Calculated properties

* Cu(P(CH3)3)Cp adsorbed on Al/Cu-terminated θ-CuAl2(101): rev-vdW-DF2 (remark: a bond is so stretched that an adsorbate may be little more than its pieces; some starts fell apart, so it may be short-lived) zero-point energy change on adsorption -0.01 eV, net Bader charge on the adsorbate -0.62 e, work function change on adsorption (one adsorbate per 1.88 nm²) -0.83 eV, highest harmonic wavenumber of the adsorbate 3129 cm-1
* amorphous In-Ga-Zn oxide (In:Ga:Zn = 1:3:2), Zn atom (bonded to 4 O; 2.66 Å from the defect) at interstitial H (charge -1; as a hydroxyl; nearest metals Zn at 2.7 Å, Ga at 2.7 Å, Ga at 2.9 Å, In at 2.9 Å and Ga at 3.2 Å): HSE06 on r²SCAN geometries (remark: such values missed their lab check; a learned potential made the glass; metals trap two of the electrons, and in HSE06 such forms are almost never as stable as charge +1) quadrupole coupling C_Q of ⁶⁷Zn -16.3 MHz
* Cl on O's site in amorphous In-Ga oxide (In:Ga = 1:5), at an O site originally bonded to Ga at 1.85 Å, Ga at 1.90 Å, Ga at 1.91 Å, Fermi level at the conduction band minimum, against ½Cl2 and ½O2: DD-PBE0 (remark: a learned potential made the glass; not checked against measurements; one site in one model; includes a lasting rearrangement of the glass) formation energy (charge +1) 3.96 eV, formation energy (charge -1) 4.14 eV
* hydroxylated monoclinic ZrO2(-111), with 4.5 bridging OH per nm², surface Zr atom (bonded to 6 O; 1.3 Å below the adsorbate-free surface's top heavy atom) beside the adsorbed product of the step O-H* + (O)2Zr(NMe2)2* → (O)3Zr(NMe2)* + HNMe2 (earlier: Zr(NMe2)4 binds at O-H and loses NMe2 as HNMe2, then the grafted group loses NMe2 as HNMe2 to another O-H), coverage 0.75 per nm²: r²SCAN+rVV10 (remark: the product may have lower forms) shortest bond length Zr-O 1.98 Å, longest bond length Zr-O 2.22 Å
* polar orthorhombic (Pca21) Hf0.5Zr0.5O2 with Y on 12.5% of the cation sites and F on 6.25% of the anion sites, stress-free, one quasi-random Hf14Zr14Y4O60F4 cell: r²SCAN+rVV10 effective coordination number of O 3.4, mean bond length of O 2.144 Å, effective coordination number of F 3.0, mean bond length of F 2.234 Å
* Ge(OGeH3)2(OH)–OGeH3 + H3O⁺(aq) (Ge–O acid hydrolysis, GeO2 cluster model), associative pathway, 3 additional explicit waters, etchant concentration 1 mol/L: B3LYP-D4/C-PCM (remark: this method missed its lab check; probably too high, as the hydronium must stay beside the bond) Gibbs energy rise at 25 °C (between the two points that set ωB97M-V's barrier) 41.0 kJ/mol
* MoP (P-6m2), Ag migration by the vacancy mechanism, on Mo's site, paired with a vacancy of Mo: PBEsol on r²SCAN geometries (remark: not checked against measurements; a structure wasn't relaxed in its final electronic state; activation energies built on it missed their lab check) migration barrier (within the (001) plane) 4.08 eV, upper bound on the migration barrier (in all three dimensions) 5.71 eV, top of the highest hop in which the guest moves (above the lowest guest-vacancy pair) 0.63 eV
* clean Ir(111), surface Ir atom (bonded to 9 Ir, and to Ta of the adsorbate; 0.1 Å above the adsorbate-free surface's top heavy atom; one of 2 alike) beside the adsorbed product of the step Ta(NMe2)5 → Ta(NMe2)4* + NMe2*, adsorbed at a surface density of 0.98 × 10¹⁴ per cm²: RPBE ΔSCF on r²SCAN+rVV10 geometries (remark: its lab check passed, but had no case like this; the product may have lower forms) core-level Ir 4f7/2 binding energy (from the Fermi level, calibrated to one measured line) 60.28 eV, core-level Ir 4f7/2 binding-energy shift (relative to the substrate's own line) -0.52 eV
* H at an interstitial site near the interface between (001)-oriented bixbyite In2O3 and an amorphous Al2O3 overlayer, 0.6 Å into the amorphous Al2O3 from interface 2, bonded to 1 O at charge +1, bonded to 2 Al at charge -1, Fermi level at the VBM of bixbyite In2O3, against H2 molecules: HSE06 (remark: one site in one model; not checked against measurements) formation energy (charge +1) -3.46 eV, formation energy (charge 0) 2.41 eV
* ruthenium aluminide (Pm-3m), Mo diffusion via vacancies, initial configuration Mo on Ru site plus V(Ru), ground-state pair has Mo shifted to the Al site: optB86b-vdW on r²SCAN geometries (remark: not checked against measurements; the host rearranges differently round the pair and the lone vacancy) solute-vacancy binding energy (positive if they attract) 0.37 eV
* nitrogen-on-oxygen substitutional defect in InGaZnO4 (amorphous, 270 K/ps cooling), O site, d(O–Ga) = 1.87, 1.92 Å, d(O–In) = 2.18 Å and d(O–Zn) = 2.22 Å in the defect-free cell: HSE06 (remark: a learned potential made the glass; not checked against measurements, and a related check on crystals missed; a single hole may be bound too weakly; one site in one model; may include the glass's own relaxation; includes a lasting rearrangement of the glass) effective correlation energy U -0.41 eV
* reaction Ru(chd)(CO)* → Ru(chd)* + CO* on Ru/Si-terminated CsCl-type RuSi(110) precovered with 14.4 Si per nm², 0.97 nm² cell, chd: 1,3-cyclohexadiene: optB88-vdW//rev-vdW-DF2 (remark: the same calculation in rev-vdW-DF2 missed its lab check on clean surfaces' barriers; the surface itself rearranges; the saddle has no imaginary mode on a rigid slab) activation barrier from the adsorbed reactant 1.38 eV
* single tin adatom at the B-type step edge, with its triangular microfacet, on gold (111): transition-state theory on PBEsol with r²SCAN+rVV10's prefactor (remark: the same calculation in r2SCAN+rVV10 missed its lab check on barriers) rate per path of hopping along the step's foot (25 °C) 1.6e+06 s⁻¹, rate per path of hopping along the step's foot (100 °C) 2.5e+07 s⁻¹, rate per path of hopping along the step's foot (250 °C) 5.9e+08 s⁻¹, rate per path of hopping along the step's foot (400 °C) 3.4e+09 s⁻¹
* amorphous InGaZnO_x (In/Ga/Zn molar ratio 10/1/1), O atom (bonded to 4 In; 3.41 Å from the defect) at an O vacancy (charge +2; the missing O was bonded to 4 In; nearest metals In at 2.1 Å, In at 2.2 Å, In at 2.5 Å, In at 2.7 Å and In at 3.0 Å): LAK on r²SCAN geometries (remark: such values missed their lab check; a learned potential made the glass; includes a lasting rearrangement of the glass) quadrupole coupling C_Q of ¹⁷O 2.47 MHz
* chlorine-passivated Si0.5Ge0.5(100)-2×1 surface with a single Cl bonded to every dimer atom, etch step Cl2(g) → Cl (held as an anion, near the surface but with no covalent bond to it) + Cl (on the site's neighbour Ge and the site's own Si), with the surface's Ge-Si (the named bond) parted (the first reaction of Cl2 near the Si-Ge dimer bond of (*Ge)2(*GeCl)SiCl), near the site: one Ge that starts bonded to Cl at 2.16, Si at 2.40, Si at 2.41 and Si at 2.46 Å, 1.22 nm² cell: HSE06-D3(BJ)//r²SCAN+rVV10 (remark: its k-points omit Γ, so the gap may be too wide; one random arrangement of the alloy) theoretical gap of the thin slab with its surface states (before the step) 1.89 eV, highest occupied level of the slab (before the step, relative to vacuum) -6.59 eV, lowest unoccupied level of the slab (before the step, relative to vacuum) -4.69 eV, theoretical gap of the thin slab with its surface states (at the transition state) 1.69 eV, theoretical gap of the thin slab with its surface states (with the products adsorbed) 1.47 eV
* InAlP2 (P-4m2) with a substitutional Sn concentration of 3.4×10²⁰/cm³ (3.12% of Al lattice sites), ordered-alloy model without spin-orbit coupling, periodic arrangement of neutral dopant atoms, undoped bulk r2SCAN cell dimensions: LAK on r²SCAN geometries (remark: not checked against measurements) energy of the conduction valley at 0.21 of the way from Γ to Z relative to the band edge (undoped host) 0.137 eV, change on doping in the energy of the conduction valley at 0.21 of the way from Γ to Z relative to the band edge -0.023 eV, energy of the conduction valley at R relative to the band edge (undoped host) 0.323 eV, change on doping in the energy of the conduction valley at R relative to the band edge 0.010 eV
* a-GaZnO (Ga:Zn = 2:1), O atom (bonded to 2 Ga and 1 Zn; 2.93 Å from the defect) at interstitial H (charge +1; as a hydroxyl; nearest metals Ga at 2.4 Å, Zn at 2.5 Å, Ga at 2.5 Å, Ga at 2.6 Å and Zn at 3.3 Å): r2SCAN (remark: such values missed their lab check; a learned potential made the glass) quadrupole coupling C_Q of ¹⁷O 5.42 MHz, field-gradient asymmetry η 0.75
* amorphous Si3N4 with 4.3 NH2 and 4.3 NH per nm², etch step (*N)2(*NH)Si(NH2) + HF(g) + H2O(g) → (*N)(*NH)SiF(NH2) + *NH + H2O(g) (HF breaking the Si-N back bond (to *N), with H2O as the proton's relay), at the Si that starts bonded to N at 1.71, N at 1.71, N at 1.81 and N at 1.85 Å, whose 1.81 Å bond breaks, 1.16 nm² cell: RPBE//r²SCAN+rVV10 (remark: not checked against measurements; its edge-sharing tetrahedra may be unusually reactive; one patch of a glass that a learned potential made; one site of one small amorphous model; the surface is metastable, as it has a lower form) reaction energy (from the separated reactants to the separated products) -0.57 eV, reaction energy (from the separated reactants to the adsorbed products, before desorption) -0.68 eV
* Nb4N3 (I4/mmm), Mo hopping between interstitial positions: optB86b-vdW on r²SCAN geometries (remark: not checked against measurements; a lower path may be missing) migration barrier (in all three dimensions) 2.78 eV, solution energy at the highest saddle (against bulk Mo) 9.72 eV
* wurtzite beryllium oxide, missing O atom next to H at an interstitial site (V_O–H_i), charge state -1, Cs symmetry: HSE06 at r²SCAN's lattice mean distance from H to 2 Be neighbours (for the defect's H) 1.369 Å
* tungsten (Im-3m), kink in a step parallel to the [001] direction on the (110) facet, derived from the unreconstructed high-index (14 7 -1) face with one kink every 11.0 Å and 6.7 Å wide terraces: LDA on rescaled PBEsol geometries (remark: the same calculation in r2SCAN+rVV10 missed its lab check; not converged with the slab's thickness or the k-mesh; negative in at least one functional, perhaps from numerical error or the kinks' interaction) kink formation energy 26 meV
* gaseous TiF4(NMe3), name: tetrafluoro(trimethylamine)titanium: G0W0@ωB97X-D3(BJ)//ωB97X-D3(BJ) (remark: not checked against measurements) binding energy of occupied level 7 (counted from the highest, with levels of like energy grouped) 15.2 eV, binding energy of occupied level 8 (counted from the highest, with levels of like energy grouped) 15.2 eV, binding energy of occupied level 9 (counted from the highest, with levels of like energy grouped) 15.5 eV, binding energy of occupied level 10 (counted from the highest, with levels of like energy grouped) 15.9 eV, binding energy of occupied level 11 (counted from the highest, with levels of like energy grouped) 17.1 eV, binding energy of occupied level 12 (counted from the highest, with levels of like energy grouped) 17.6 eV
* amorphous In-Zn oxide (In:Zn = 1:2), Zn atom (bonded to 4 O; 2.97 Å from the defect) at interstitial H (charge +1; as a hydroxyl; nearest metals Zn at 2.4 Å, Zn at 2.5 Å, In at 2.7 Å, In at 2.7 Å and Zn at 3.0 Å): r2SCAN (remark: such values missed their lab check; a learned potential made the glass; the sign means little, as η is near 1) quadrupole coupling C_Q of ⁶⁷Zn -21.9 MHz, field-gradient asymmetry η 0.95
* the reaction SiH3CH3* → CH3* + SiH3* on Si-terminated NiSi2(111) precovered with 15.6 Ni per nm², 1.15 nm² cell: optB88-vdW//rev-vdW-DF2 (remark: not checked against measurements) reaction energy (each species adsorbed separately) 0.32 eV
* Si(100)-(2×1):H (one H per dimer atom), reaction Si-H* + AlMe2Cl → Si-Me* + AlHMeCl (ligand's swap with surface hydrogen), simulation cell of area 1.18 nm²: r²SCAN+rVV10 (remark: its k-points omit Γ, so the gap may be too wide) highest occupied level of the slab (before the step, relative to vacuum) -5.25 eV, lowest unoccupied level of the slab (before the step, relative to vacuum) -3.56 eV, highest occupied level of the slab (after the step, with any gaseous product gone, relative to vacuum) -5.09 eV
* O3* → O2* + O* on Rh(211) at a MeCp precoverage of 1.7 nm⁻², A = 1.78 nm²: rev-vdW-DF2 (remark: this method missed its lab check on clean surfaces' barriers; an adsorbed state may be short-lived; it may split as it lands; the layer has a lower arrangement that the search missed; no saddle was found on the path) energy of the proposed path's top above the adsorbed reactant 0.09 eV
* amorphous InGaZnO_x (In/Ga/Zn molar ratio 1/2/1), O atom (bonded to 1 In and 2 Ga; to 2 In and 2 Ga without the defect; 3.22 Å from the defect) at interstitial H (charge +1; as a hydroxyl; nearest metals Ga at 2.3 Å, Ga at 2.4 Å, In at 2.8 Å, Ga at 2.9 Å and In at 3.0 Å): HSE06 on r²SCAN geometries (remark: such values missed their lab check; a learned potential made the glass; includes a lasting rearrangement of the glass) quadrupole coupling C_Q of ¹⁷O 5.30 MHz
* freestanding (101)-oriented monoclinic Hf0.5Zr0.5O2 (P21/c) thin film with a thickness of 8 cation layers, cations ordered in alternating Hf and Zr planes, 3 H2O per surface, in-plane cell area 41 Å²: r²SCAN+rVV10 (remark: the same calculation in HSE06 missed its lab check; sensitive to the arrangement of H; the k-mesh can miss a band edge) ionisation energy (from the bulk band edge, mean of both faces) 6.11 eV
* reaction AlH3(N(CH3)3)* → AlH2(N(CH3)3)* + H* on Al/Co-terminated CoAl(110) precovered with 6.6 CO per nm², A = 0.91 nm²: r²SCAN+rVV10//rev-vdW-DF2 (remark: the same calculation in rev-vdW-DF2 missed its lab check on clean surfaces' barriers; the saddle has no imaginary mode on a rigid slab; the slab's lower magnetic state isn't used) activation barrier from the adsorbed reactant 1.03 eV, energy of the transition state relative to the gas-phase reactant -2.52 eV, energy of the transition state less that on the clean surface, both relative to the gas 1.35 eV
* H-terminated 4H-SiC(0001) (one H per surface Si atom), etch step (*C)3Si• + NF3(g) → (*C)3SiF + NF2(g) (the dangling bond taking F from NF3), in-plane cell area of 0.98 nm²: HSE06-D3(BJ)//r²SCAN+rVV10 with a ωB97M-V cluster correction (remark: not checked against measurements; on the hexagonally stacked one of this polytype's two terraces) adsorption energy before reaction (negative if bound) -0.11 eV, reaction energy (from the separated reactants to the separated products) -4.27 eV, reaction energy (from the separated reactants to the adsorbed products, before desorption) -4.37 eV, desorption energy of the gaseous product 0.10 eV
* amorphous indium zinc oxide (In:Zn = 1:5 in atomic ratio) with interstitial fluorine, q = -1, μ_3-fluoride, Zn–F = 2.12, 2.15, 2.19 Å: r2SCAN (remark: a learned potential made the glass) highest harmonic wavenumber of the defect's atoms, with the host held 322 cm-1, Bader charge of that F -0.81 e
* MgF2(110), ligand transfer F* + GaCl3 → Cl* + GaFCl2, which hands Cl to a top Mg atom (originally bonded to 5 F), 1.58 nm² cell: r²SCAN+rVV10 (remark: not checked against measurements; the ligand ends on another atom) reaction energy (from the separated reactants to the separated products) 0.70 eV